* CoAuSn₄, film, in (101̄0) orientation,, t_film ≈ 8 Å, surface ∥ parent {211}_cubic, outermost Sn → In: optB86b-vdW (remark: doubtful: a label or description may not fit the structure that was computed) density of electronic states g(E) within roughly 0.2 eV on either side of the Fermi level 0.611 states/eV per atom
* ordered PtSe₁.₆Te₀.₄ [#156], point defect I_Se (site 2 of 8), site fraction 1/32: optB88-vdW density of electronic states g(E) within roughly 0.4 eV on either side of the Fermi level 0.360 states/eV per atom
* Zr₄SnS₈ [#166], point defect Zrᵢ⁰, 26-atom supercell: r²SCAN+SOC density of electronic states g(E) within roughly 0.4 eV on either side of the Fermi level 0.461 states/eV per atom
* ZrSnPt₂S₈ [#164], point defect V_S⁰ (site 4 of 4), 36-atom supercell: rev-vdW-DF2 calculated largest energy gap near the Fermi level 0.234 eV, calculated HOMO-LUMO energy gap ΔEHL 0.234 eV
* Mg₃CdHg₄Se₈ [#5]: LDA (remark: doubtful: it includes the strain energy of another functional's geometry) energy of mixing ΔE_mix (reference states: MgHgSe₂ and CdHgSe₂, both in space group C2/c) 0.091 meV per atom
* InGa₄P₃As₂ [#44]: r²SCAN calculated energy band gap 1.4 eV
* TiCoCu₂ [#123]: PBEsol density of electronic states g(E) within roughly 0.4 eV on either side of the Fermi level 1.043 states/eV per atom
* 4Ha-niobium diselenide, point defect Na_Nb (site 1 of 3), site fraction 1/16: PET-MAD-S 1.6 (machine-learned potential) (remark: doubtful: it includes the strain energy of another functional's geometry) substitutional energy 3.1 eV
* La₂Ni₂GeSi [#187]: BLYP density of electronic states g(E) within roughly 0.4 eV on either side of the Fermi level 0.904 states/eV per atom
* Ti3RuPd4 [P4/mmm], Pt substituting for Pd (next to 8 Pd, 1 Ru and 5 Ti), 1 in 16: r²SCAN+SOC (remark: doubtful: it includes the strain energy of another functional's geometry) substitutional energy -0.5 eV
* Ni₅Al₂Ge [#12], point defect As_Ge, site fraction 1/4: PET-OMat-S (machine-learned potential) substitutional energy 0.5 eV
* WMn2 [Fd-3m], Cr substituting for Mn, 1 in 16: OFR2 density of electronic states g(E) within roughly 0.4 eV on either side of the Fermi level 1.278 states/eV per atom
* Ag₄Au₄Al [#8]: PBEsol volume per atom 17 A^3/atom
* In₂Ga₂Te₃S₃ [#8]: rev-vdW-DF2 heat of formation -0.4 eV per atom
* ScPbIO₆ [#149], point defect Iᵢ⁰, 27-atom supercell: HSE06 calculated largest energy gap near the Fermi level 1.047 eV, calculated HOMO-LUMO energy gap ΔEHL 0.828 eV, M_tot per cell 1 μB, maximum local spin moment 0.280 μB
* LaNiO₆At [#149], point defect Fᵢ⁰, 27-atom supercell: LDA+U (remark: doubtful) calculated largest energy gap near the Fermi level 0.286 eV
* Fr₂NaAlCl₆ [#225], (110) surface plane, 14.6 Å thick layer: sX-LDA calculated lowest direct bandgap 4.445 eV
* cesium hexabromouranate(IV) [#225], (111) surface plane, 12.7 Å thick layer: PBEsol valence band maximum below the vacuum level 4.1 eV
* Co₂NiPt₂ [#38]: r²SCAN heat of formation -0.1 eV per atom
* CoNiCu₂ [#156]: HSE06 (remark: doubtful) heat of formation 0.0 eV per atom
* In₃GaAl₂P₆ [#6]: r²SCAN length of lattice vector a 5.680 Å, b-axis lattice constant 4.009 Å, c 12.05 Å
* alpha-strontium metatantalate, point defect Br_O (site 2 of 4), site fraction 1/24: PBEsol (remark: doubtful: the moment doesn't fit the electron count, so bands are partly filled on this k-mesh) M_tot per cell 0.664 μB, maximum local spin moment 0.096 μB
* Ti₅Te [#65]: HSE06 density of electronic states g(E) within roughly 0.2 eV on either side of the Fermi level 0.713 states/eV per atom
* MgTi₂Pd₄Zn [#166], point defect V_Pd⁰ (14-fold site), 32 atoms per supercell, pure elements as reference: r²SCAN E_f 1.8 eV
* AgCuSn [F-43m]: r²SCAN heat of formation 0.1 eV per atom
* ScPt₂In, film, in (110) orientation,, about 9 Å thick, with gallium in place of the outermost indium: PBEsol density of electronic states g(E) within roughly 0.2 eV on either side of the Fermi level 0.424 states/eV per atom
* HfIrCoAl [#216], point defect V_Ir⁰, 32 atoms per supercell, pure elements as reference: MACE-MPA-0 (machine-learned potential) E_f 2.0 eV
* V2WSi6 [C222], (001) surface, 6.4 Å film: PBEsol+DMFT largest persistent d-electron local moment in the paramagnet 0.911 μB, largest equal-time local magnetic moment of any d shell 2.076 μB, effective mass enhancement 1.663
* cobaltite (cobalt sulfarsenide), (010) surface plane, 16.5 Å thick layer: HSEsol valence band maximum below the vacuum level 5.6 eV
* Sc₂InN₃ [#63], (001) surface plane, 6.8 Å thick layer: PBEsol conduction band minimum below the vacuum level 2.7 eV
* Ba₅Ga₂Al₃Sn [#187]: HSE12 density of electronic states g(E) within roughly 0.4 eV on either side of the Fermi level 0.259 states/eV per atom, isotropic shear modulus μ (Hill approximation) 25.14 GPa, modulus of elasticity (Hill average) 60.42 GPa, single-crystal elastic constant C11 69.61 GPa, single-crystal elastic constant C12 16.05 GPa, single-crystal elastic constant C13 16.04 GPa
* KGa₃ [#22], point defect Sn_Ga (5-fold site), site fraction 1/18: SevenNet-0 (machine-learned potential) substitutional energy 0.0 eV